orthorhombic AlGa<sub>2</sub>P<sub>3</sub> in #36, ordering with Cmc21 symmetry, 33% of pairs unlike by DFT-PBEsol → E − E(Cmc21 order, 44% unlike pairs) -0.602 meV per atom